| crystal | symmetry | system | theory | remark | result |
|---|---|---|---|---|---|
| trigonal Co2Pt5B2 | P-3m1, no. 164 | - | DFT-LDA | the magnetic order is undecided | magnetization M 0.00 μB per atom |
| rhombohedral K6PdAs2 | R-3m, no. 166 | - | r2SCAN+rVV10 | - | average volume per atom 31.4 Å3/atom |
| LaAgOSe | P4/nmm | (103) surface | r2SCAN meta-GGA | - | E_surf 0.75 J m⁻² |
| monoclinic SnAs2O7 | P21/c, no. 14 | - | evGW0 | - | theoretical VBM–CBM gap 6.25 eV |
| Al2HfO5 | Cmcm | Si on Al's site | the study of a defect in HSE06 (in r2SCAN's lattice) | - | HSE06 acceptor ionisation energy of the defect, measured from the top of the valence band 5.55 eV; ionisation energy of the defect's deepest level with respect to the nearer band edge (HSE06) 1.30 eV; HSE06 donor transition level of the dopant below the conduction-band minimum 1.30 eV |
| Ca4TiSnGe4F30 | R-3 | - | r2SCAN meta-GGA | - | mass per unit volume 3.37 g/cm3; energy above the lowest-energy combination of other phases 8 meV atom⁻¹; energy of cohesion 4.73 eV/atom |
| hexagonal indium monotelluride | P63/mmc, no. 194 | - | r2SCAN+rVV10 | - | magnetization M 0.00 μB per atom |
| orthorhombic ThCo | Cmcm, no. 63 | - | r2SCAN meta-GGA | - | G-modulus 23 GPa; elastic modulus 63 GPa |
| cubic Hf3NbFe4Sn4 | P-43m, no. 215 | - | r2SCAN meta-GGA | - | theoretical VBM–CBM gap 0.00 eV |
| MgCo4Si2 | P42/mnm | interstitial H | r2SCAN meta-GGA | - | binding energy of a single interstitial H atom -0.14 eV; relaxation volume Ω_rel of an interstitial hydrogen atom 1.4 Å3; net spin moment change of the simulation cell after inserting one hydrogen atom -1.52 Bohr magnetons; net moment loss −ΔM on addition of one H atom 1.52 Bohr magnetons |
| tetragonal CePa3C4 | P4/mmm, no. 123 | - | r2SCAN+rVV10 | - | average volume per atom 16.6 Å3/atom |
| orthorhombic FeIrSi (210) surface | Pnma, no. 62 | - | r2SCAN meta-GGA | - | E_surf 1.95 J m⁻² |
| SrSi4O9 | P321 | - | HSE06 hybrid DFT | - | theoretical VBM–CBM gap 6.62 eV |
| Ag7ZnGa7ReTe4S12 | P1 | - | r2SCAN meta-GGA | - | max. atomic moment 0.33 Bohr magnetons; magnetization 0.00 T; FM stabilisation energy against the most favourable competing order -306 meV per magnetic atom |
| monoclinic OsC2O2IBr | Cc, no. 9 | - | a learned potential, on a structure that the potential relaxed and DFT didn't | - | mean atomic volume of the structure optimised with a machine-learned potential and not with DFT 20.34 Å3/atom; MLFF formation energy E_form of the MLFF-optimised structure without DFT re-optimisation -0.613 eV/atom; machine-learned force field energy above the hull of competing phases (MLFF-optimised geometry, not optimised by DFT) 59 meV atom⁻¹ |
| Ti4Nb4Re4Hg3 | I4/mmm | - | r2SCAN meta-GGA | - | G-modulus 73 GPa; elastic modulus 191 GPa |
| rhombohedral Ba4Y3H17 | R-3, no. 148 | - | r2SCAN meta-GGA | - | mass per unit volume 4.08 g/cm3; energy above the lowest-energy combination of other phases 9 meV atom⁻¹; energy of cohesion 3.18 eV/atom |
| cubic pyrochlore silver antimonate | - | - | r2SCAN meta-GGA | - | magnetization M 0.00 μB per atom |
| Ba3Fe2O6 | I4/mmm | interstitial O | r2SCAN+U | - | binding energy of a single interstitial O atom 0.64 eV; relaxation volume Ω_rel of an interstitial oxygen atom 1.6 Å3; net spin moment change of the simulation cell after inserting one oxygen atom 0.00 Bohr magnetons; magnitude of the relaxation volume of a single O interstitial 1.6 Å3 |
| monoclinic CsAg2VSe3S | C2, no. 5 | - | r2SCAN meta-GGA | - | theoretical VBM–CBM gap 0.76 eV |
| orthorhombic AlTeI (010) surface | Pnma, no. 62 | - | r2SCAN+rVV10 | - | E_surf 0.11 J m⁻² |
| ZrRh2Bi | I4/mmm | (101) surface | DFT (PBEsol) | - | E_surf 1.21 J m⁻² |
| orthorhombic Ti5C4N (010) surface | Cmcm, no. 63 | - | BEEF-vdW, on RPBE's structures | - | ΔE_ads of H* (DFT, BEEF-vdW) -0.09 eV |
| Y2Zr5O13 | P1 | - | r2SCAN meta-GGA | - | magnetization M 0.00 μB per atom |